Computed values

α-Al2O3 (space group R-3c), Hf on Al's site next to interstitial H, charge -1, spin 1/2, about C1 symmetry
functional: DD-PBE0 on HSE06 geometries
spin population summed over all Al atoms: 0.05 electrons
spin population summed over all H atoms: 0.07 electrons
spin population summed over all Hf atoms: 0.59 electrons
spin population summed over all O atoms: 0.28 electrons

wurtzite aluminum nitride, vacancy–Sc defect pair (VN–ScAl), charge +2, spin 1/2, about Cs symmetry
functional: r²SCAN on HSE06 geometries
spin population summed over all Al atoms: 0.50 electrons
spin population summed over all N atoms: 0.26 electrons
spin population summed over all Sc atoms: 0.24 electrons

α-quartz germania (space group P3₁21, no. 152), vacancy–Al defect pair (VO–AlGe), charge 0, spin 1/2, about C1 symmetry
functional: PBEsol on HSE06 geometries
spin population summed over all Al atoms: 0.00 electrons
spin population summed over all Ge atoms: 0.59 electrons
spin population summed over all O atoms: 0.40 electrons

cubic diamond (carbon), Sn–Al defect pair (SnC–AlC), charge 0, spin 1/2, about Cs symmetry
functional: HSE
spin population summed over all Al atoms: 0.02 electrons
spin population summed over all C atoms: 0.96 electrons
spin population summed over all Sn atoms: 0.02 electrons

rutile SnO2 (space group P42/mnm), Al on Sn's site next to Sb on Sn's site, charge +1, spin 1/2, about C1 symmetry
functional: r²SCAN on HSE06 geometries
spin population summed over all Al atoms: -0.01 electrons
spin population summed over all O atoms: 1.03 electrons
spin population summed over all Sb atoms: 0.00 electrons
spin population summed over all Sn atoms: -0.02 electrons

bixbyite indium(III) oxide, N–Al defect pair (NO–AlIn), charge +2, spin 1/2, on the In site with 6 O at a mean 2.19 Å, about C1 symmetry
functional: PBEsol on HSE06 geometries
spin population summed over all Al atoms: 0.00 electrons
spin population summed over all In atoms: 0.03 electrons
spin population summed over all N atoms: 0.64 electrons
spin population summed over all O atoms: 0.32 electrons

A-type lanthana, Y–Al defect pair (YLa–AlLa), charge -1, spin 1/2, about Cs symmetry
functional: HSE
spin population summed over all Al atoms: 0.00 electrons
spin population summed over all La atoms: 0.43 electrons
spin population summed over all O atoms: 0.46 electrons
spin population summed over all Y atoms: 0.11 electrons

polar orthorhombic hafnia (space group Pca2₁, no. 29), vacancy–Al defect pair (VO–AlHf), charge +2, spin 1/2, on the O site with 4 Hf at a mean 2.18 Å, about C1 symmetry
functional: r²SCAN on HSE06 geometries
remark: the electron may be partly the host's own
spin population summed over all Al atoms: -0.01 electrons
spin population summed over all Hf atoms: -0.02 electrons
spin population summed over all O atoms: 1.03 electrons

monoclinic zirconium dioxide (space group P2₁/c, no. 14), Cl–Al defect pair (ClO–AlZr), charge +1, spin 1/2, on the O site with 3 Zr at a mean 2.09 Å, about C1 symmetry
functional: DD-PBE0 on HSE06 geometries
remark: this charge is never the stable one
spin population summed over all Al atoms: 0.00 electrons
spin population summed over all Cl atoms: 0.06 electrons
spin population summed over all O atoms: 0.98 electrons
spin population summed over all Zr atoms: -0.03 electrons

c-silicon, Au–Al defect pair (AuSi–AlSi), charge 0, spin 1, about C3v symmetry
functional: PBEsol on HSE06 geometries
remark: the ground state is unsure
spin population summed over all Al atoms: 0.04 electrons
spin population summed over all Au atoms: 0.25 electrons
spin population summed over all Si atoms: 1.71 electrons

bixbyite yttria, Ca–Al defect pair (CaY–AlY), charge 0, spin 1/2, on the Y site with 6 O at a mean 2.28 Å and the Y site with 6 O at a mean 2.28 Å, about C1 symmetry
functional: DD-PBE0 on HSE06 geometries
remark: a lower, rearranged state exists
spin population summed over all Al atoms: -0.01 electrons
spin population summed over all Ca atoms: 0.00 electrons
spin population summed over all O atoms: 1.03 electrons
spin population summed over all Y atoms: -0.02 electrons

ordered Hf₀.₅Zr₀.₅O₂ (space group Pc, no. 7), F–Al defect pair (FO–AlZr), polar orthorhombic phase, Hf and Zr in alternate (001) planes, charge +1, spin 1/2, on the O site with 2 Hf and 1 Zr at a mean 2.11 Å, about C1 symmetry
functional: HSE
remark: a lower, rearranged state exists
spin population summed over all Al atoms: -0.01 electrons
spin population summed over all F atoms: 0.00 electrons
spin population summed over all Hf atoms: -0.01 electrons
spin population summed over all O atoms: 1.03 electrons
spin population summed over all Zr atoms: 0.00 electrons